Simulation summary

| Compound | Space group | Functional | Remark | ΔE_f [eV per atom] |
|---|---|---|---|---|
| Sc₃P₂Bi | P6₃/mmc, #194 | hybrid DFT (HSE06) | doubtful: it includes the strain energy of another functional's geometry | -1.41 |
| yttrium rhodium carbide YRhC | P4₂/mmc, #131 | r²SCAN+rVV10 | - | -0.56 |